Calculated properties

[r2SCAN+rVV10] LaTmP2S2 (space group #62): volume per atom = 21 Å3/atom
[r²SCAN] VW11O33 (space group #1): volume per atom = 14 Å3/atom
[r2SCAN+rVV10] PdPtS2 (space group #84): volume per atom = 17 Å3/atom
[r²SCAN] GeSi2N4 (space group #227): volume per atom = 9 Å3/atom
[r2SCAN+rVV10] Cs12HfSiTe2F16 (space group R-3m): volume per atom = 25 Å3/atom
[B3LYP] NaCd11Zn11BO24 (space group #1): volume per atom = 14 Å3/atom
[r²SCAN] Nd5NSe4 (space group #2): volume per atom = 25 Å3/atom
[r²SCAN] Os2Ga5Si (space group #35): volume per atom = 17 Å3/atom
[r2SCAN+U] olivine-type CaMnGeO4: volume per atom = 13 Å3/atom
[r²SCAN] Ag2Nb2WO8F2 (space group Pc): volume per atom = 13 Å3/atom
[r²SCAN] PbTa2PS2 (space group #187): volume per atom = 20 Å3/atom
[GGA-PBEsol] YNi2Zn3 (space group #191): volume per atom = 15 Å3/atom
[GGA-PBEsol] Zr8Pb2C7 (space group #166): volume per atom = 15 Å3/atom
[r²SCAN] Cr11Fe2Al (space group #123): volume per atom = 13 Å3/atom
[GGA-PBEsol] MgHfN2 (space group R-3m): volume per atom = 11 Å3/atom
[r2SCAN+rVV10] CuBe4BTe6 (space group C222): volume per atom = 22 Å3/atom
[r²SCAN] Lu3Y3Ni2 (space group #26): volume per atom = 25 Å3/atom
[r2SCAN+rVV10] Li3AlSb2 (space group #64): volume per atom = 22 Å3/atom
[r²SCAN] HfTaC2 (space group #166): volume per atom = 12 Å3/atom
[r2SCANh] Cs2Cd3OS3 (space group C2): volume per atom = 28 Å3/atom
[r²SCAN] LiHf3N4 (space group #166): volume per atom = 12 Å3/atom
[r²SCAN] Ba9Sn11O30 (space group P1): volume per atom = 14 Å3/atom
[r²SCAN] TiSi2O6 (space group C2/m): volume per atom = 12 Å3/atom
[r2SCAN+rVV10] In2Ga3AlAs6 (space group #4): volume per atom = 24 Å3/atom